First-principles data

Al1 B1 P2 (P-4m2) was studied in PBE (remark: doubtful: the cell and its end members may not have kept one structure), where its mixing energy relative to BP and AlP in the F-43m structure equals 262.5 meV/atom.